| crystal | symmetry | system | functional | result |
|---|---|---|---|---|
| LiGaTeS | Pna2₁ | temperature: 600, bands: hse06, carriers: electrons, doping: 19 | r2SCAN's bands fitted to HSE06's (with spin-orbit coupling) | E_CBM − E_VBM of the bands used (HSE06+SOC) 2.96 eV |
| BaPd2Sn | Pmmn | - | PBEsol | formation energy from the elements -0.71 eV atom⁻¹ |
| AgZn₂InTe₄ | I4̄ | temperature: 900, bands: hse06, carriers: electrons, doping: 19 | strained cells' stresses (r2SCAN) | P-wave modulus (AMSET input) 71 GPa |
| LiYAg₂Sb₂ | P3̄m1 | - | r2SCAN | volume per atom 22.2 Å3/atom |